Simulation summary

| Formula | Symmetry | Case | Method | Remark | Surface energy referenced to the bulk and molecular H2 [J/m2] |
|---|---|---|---|---|---|
| alpha-germanium (001) surface | - | 8.6 Å layer with hydrogen surface passivation | PBEsol | doubtful: it includes the strain energy of another functional's geometry | 0.376 |
| 2H-SiC | P63mc | (10-10) surface, 13.4 Å film, hydrogen-capped | PET-OMAD-S (machine-learned potential) | - | -0.030 |